Computed values

PBEsol+D3(BJ) predicts that the (100) face of HgZnF<sub>4</sub> (Cmmm) (slab thickness = 7.0 Å) has a surface formation energy of 0.64 J m⁻².

optB86b-vdW predicts that a 2D form of CdGeSe<sub>3</sub> (R3m) (1 monolayer) (remark: doubtful) has a vacuum work function of 6.36 eV.

r2SCAN+D3(BJ) predicts that K<sub>2</sub>RbAu<sub>3</sub>Sb<sub>2</sub> (R3m) has a theoretical bandgap energy of 1.25 eV.

r2SCAN predicts that the (111) face of fcc Au (slab thickness = 9.6 Å) (remark: doubtful: it includes the strain energy of another functional's geometry) has a surface formation energy of 0.92 J m⁻². When Au (Fm-3m) is measured, the mean surface energy is 1.39 J/m² (at the melting point).

PET-OMAD-S (machine-learned potential) gives the (100) face of TiSnAs<sub>2</sub>Te<sub>2</sub> (Imm2) (slab thickness = 7.3 Å) a surface formation energy of 0.33 J m⁻².

PBEsol gives W substituting for Ta in ScTaO4 (Cmmm) (under -3% of biaxial strain in the (100) plane ({110} on the underlying tetragonal axes), 1 in 4) (remark: doubtful: the moment doesn't fit the electron count, so bands are partly filled on this k-mesh) a total spin moment per cell of 0.664 Bohr magnetons and a maximum site-projected spin moment of 0.417 Bohr magnetons.

SevenNet-l3i5 (machine-learned potential) gives InAlO<sub>3</sub> (C2/m) (remark: without LO-TO splitting) a highest phonon wavenumber at q = 0 (without LO–TO splitting) of 766 1/cm.

MS2 predicts that Sb substituting for Ge in GeSSe (P3m1) (1 in 9) (remark: doubtful: it includes the strain energy of another functional's geometry) has a substitution energy E<sub>sub</sub> of 0.21 eV.